First-principles data

crystal	symmetry	case	theory	remark	result
gaseous AlH2Cp	-	-	ωB97X-D3(BJ)	-	dipole moment 1.88 D
elementary step CH2C(N)CH2O* + * → CH2C(N)CHO* + H* on Cu(111)	-	-	harmonic transition-state theory on RPBE//rev-vdW-DF2	-	log10 of the forward rate constant in s⁻¹ (200 °C) 4.5; log10 of the forward rate constant in s⁻¹ (300 °C) 6.0; log10 of the forward rate constant in s⁻¹ (400 °C) 7.1; log10 of the backward rate constant in s⁻¹ (300 °C, per site at unit coverages) 1.6
Ta2N	No. 162	tantalum vacancy (V_Ta) diffusion, host-atom diffusion	optB86b-vdW on r2SCAN geometries	not checked against measurements; activation energies built on it missed their lab check	migration barrier (within the (001) plane) 3.56 eV; upper bound on the migration barrier (in all three dimensions) 4.22 eV
Mo (110), bare	-	bis(ethylcyclopentadienyl)ruthenium adsorbed on a full inhibitor layer of pyridine (bound by pyridine → C5H4N* + ½ H2; 4.6 per nm²), in-plane cell area 1.54 nm², pressure of the gas 10 Pa	transition-state theory on optB88-vdW//r2SCAN+rVV10	not checked against measurements; with estimated vibrations	log10 of the equilibrium fractional coverage by the intact molecule, ignoring reactions (250 °C) -6.2